{"formula": "triclinic Ag₁₆TiGe₇O₂₄(111) surface", "sg": "P1, triclinic", "xc": "r2SCAN", "specific surface energy [J/m²]": 0.69}
{"formula": "FePtSb4", "sg": "P21/c", "case": "(010) surface", "xc": "r2SCAN", "E_vac − EF [eV]": 4.81}